Simulation summary

| Crystal | Case | Functional | Number of unpaired spins in charge state +1 | Number of unpaired spins in charge state 0 | Number of unpaired spins in charge state -1 |
|---|---|---|---|---|---|
| laurionite-type Ba(OH)I | iodine-on-oxygen antisite defect | r2SCAN+rVV10 with HSE06 band edges | 0.00 | 1 | 0.00 |